Computed values

With GGA-PBEsol, we obtain for Ru self-diffusion along the Σ7 (21-30)[0001] symmetric tilt grain boundary in hcp Ru (remark: the same calculation in r2SCAN missed its lab check) an E_f(V_Ru) of 1.31 eV and a Ru self-interstitial formation energy of 1.46 eV.

With GGA-PBEsol, we obtain for Ru self-diffusion along the coincidence interface of Ru(0001) with N-terminated WC-type TaN(0001) (matched at 16:13 surface cells, rotated by 13.9°, TaN strained by 2.2% and 2.2%) (remark: the same calculation in r2SCAN missed its lab check; an idealized interface) an E_f(V_Ru) of 0.73 eV and a Ru self-interstitial formation energy of 5.20 eV.